r2SCAN ΔSCF on r2SCAN+rVV10 geometries gives an N atom (bonded to 2 C and Si, and to Hf of the surface; one of 2 alike) of intact adsorbed SiH(NMe2)3 on fluorinated m-HfO2(-111) at a coverage of 18.3 F atoms nm⁻² (θ = 0.76 nm⁻²) (remark: not checked against measurements; the surface is metastable, as it has a lower form; a bond of the surface opens) a N 1s core-electron binding energy shift (ΔCEBE) from N attached to 2 C and one Si in gaseous (Me2N)3SiH of 2.84 eV, a ΔBE_initial(N 1s) vs. N bonded to 2 C and Si in SiH(NMe2)3(g) of 4.00 eV and a screening part of the nitrogen 1s chemical shift, ref. N bound to 2 C and Si in gaseous 3DMAS of -1.16 eV.